Computed values

DFT-r2SCAN run on trigonal ZnNbF6 [No. 149] finished: formation enthalpy = -2.99 eV/atom
DFT-r2SCAN run on orthorhombic AgPtInO4 [No. 74] finished: formation enthalpy = -0.95 eV/atom
r2SCAN+rVV10 run on trigonal KBaScCl6 [No. 163] finished: formation enthalpy = -2.60 eV/atom
r2SCAN+U run on Co3MnO8 [P63mc] finished: formation enthalpy = -1.07 eV/atom
DFT-r2SCAN run on monoclinic Na4CaP6O18 [No. 15] finished: formation enthalpy = -2.51 eV/atom
r2SCAN+rVV10 run on triclinic C11H9F3RuS [No. 2] finished: formation enthalpy = -0.24 eV/atom
DFT-r2SCAN run on Pd6Pt2Ge [P-1] finished: formation enthalpy = -0.15 eV/atom
r2SCAN+U+rVV10 run on orthorhombic (NH4)2V(NH3)Cl5 [No. 62] finished: formation enthalpy = -0.83 eV/atom
DFT-r2SCAN run on cubic TiFeIrAl [No. 216] finished: formation enthalpy = -0.79 eV/atom
r2SCAN+rVV10 run on orthorhombic TiSbS3 [No. 62] finished: formation enthalpy = -0.98 eV/atom
r2SCAN+rVV10 run on cubic CsAg3HfS4 [No. 215] finished: formation enthalpy = -0.86 eV/atom
DFT-r2SCAN run on orthorhombic La5In2Sn2 [No. 64] finished: formation enthalpy = -0.71 eV/atom
DFT-r2SCAN run on tetragonal RuRh6Pd [No. 123] finished: formation enthalpy = 0.03 eV/atom
DFT-r2SCAN run on cubic HfCoCuAl [No. 216] finished: formation enthalpy = -0.41 eV/atom
DFT-r2SCAN run on WN2 [Fd-3m] finished: formation enthalpy = -0.30 eV/atom
r2SCAN+U+rVV10 run on monoclinic KCoRhCl6 [No. 5] finished: formation enthalpy = -1.22 eV/atom
DFT-r2SCAN run on TiPd8Cu2 [C2/m] finished: formation enthalpy = -0.30 eV/atom
DFT-r2SCAN run on La8RuRh3 [C222] finished: formation enthalpy = -0.51 eV/atom
DFT-r2SCAN run on monoclinic CuNiZrTe3 [No. 12] finished: formation enthalpy = -0.57 eV/atom
DFT-r2SCAN run on orthorhombic Y3Pd3Zn8 [No. 71] finished: formation enthalpy = -0.56 eV/atom
DFT-r2SCAN run on Ca2Hg [Pnma] finished: formation enthalpy = -0.45 eV/atom; vs lab value: formation enthalpy = -120 kJ/mol (298 K, Knudsen effusion mass spectrometry)
r2SCAN+rVV10 run on monoclinic LiTl3Pa2Te6 [No. 12] finished: formation enthalpy = -0.82 eV/atom
DFT-r2SCAN run on rhombohedral Sm2H4S [No. 166] finished: formation enthalpy = -1.18 eV/atom
DFT-r2SCAN run on orthorhombic Y3Ru3Ga8 [No. 71] finished: formation enthalpy = -0.60 eV/atom